First-principles data

[r2SCAN ΔSCF on r2SCAN+rVV10 geometries] bare Ru(0001), surface Ru atom (bonded to 9 Ru, and to O of the adsorbate; level with the adsorbate-free surface's top heavy atom) beside reacted HCOOH (split into CHO2 (on Ru) and H (on Ru)), coverage 0.99 per nm² (remark: other products may be lower): core-level Ru 3d5/2 binding energy (from the Fermi level, calibrated to one measured line) = 279.84 eV, core-level Ru 3d5/2 binding-energy shift (relative to the substrate's own line) = -0.16 eV, initial-state part of the Ru 3d5/2 shift (relative to the substrate's own line) = -0.09 eV, final-state (screening) part of the Ru 3d5/2 shift (relative to the substrate's own line) = -0.07 eV
[r2SCAN ΔSCF on r2SCAN+rVV10 geometries] bare RuAl(110), surface Ru atom (bonded to 6 Al and 4 Ru, and to Ti of the adsorbate; 0.1 Å below the adsorbate-free surface's top heavy atom) beside intact adsorbed Ti(OMe)4, coverage 1.00 per nm² (remark: its lab check passed, but had no case like this; its calibration, in a metal, may not carry over): core-level Ru 3d5/2 binding energy (from the Fermi level, calibrated to one measured line) = 278.80 eV
[HSE06 ΔSCF on r2SCAN+rVV10 geometries] fluorinated monoclinic HfO2(-111) surface (18.3 F/nm²), Ru atom (bonded to 4 O) of intact adsorbed RuO4, coverage 0.76 per nm² (remark: its lab check passed, but had no case like this; the surface is metastable, as it has a lower form; its calibration, in a metal, may not carry over; a bond of the surface opens; less sure, as electrons probably drifted into a level that the hole pulls down; functionals disagree widely; less sure for a transition metal in a compound): core-level Ru 3d5/2 binding energy (from the vacuum level of the adsorbate-free surface, calibrated to one measured line) = 296.03 eV